Calculated properties

Rb2Te2 (space group Pbam)
functional: r2SCAN+rVV10
static k value: 9

NaLiF2 (space group R3m)
functional: r2SCAN+rVV10
static k value: 6

orthorhombic BiNa₆TeF (space group Cmcm)
functional: DFT (r2SCAN)
static k value: 15

rhombohedral Cs₂CdSe₂O₆ (space group R3̄m)
functional: hybrid DFT (HSE06)
static k value: 8

Ba2HfZrO6 (space group P4/mmm)
functional: DFT (r2SCAN)
static k value: 45

monoclinic TaSbO₄ (space group Cc)
functional: DFT (r2SCAN)
static k value: 74

monoclinic SnCdNa₂S₄ (space group Pc)
functional: DFT (r2SCAN)
static k value: 7

tetragonal TlInSe2 (space group I4/mcm)
functional: r2SCAN+rVV10
static k value: 29

Na2La2Ti3O10 (space group I4/mmm)
functional: DFT (r2SCAN)
static k value: 124

NaAlSe2 (space group I-42d)
functional: DFT (r2SCAN)
static k value: 8

rock-salt sodium chloride (space group Fm3̄m)
functional: DFT (r2SCAN)
static k value: 6
observed: static permittivity = 5.62 (rock-salt)

Ba7(CN2)3F8 (space group C2/m)
functional: DFT (r2SCAN)
static k value: 11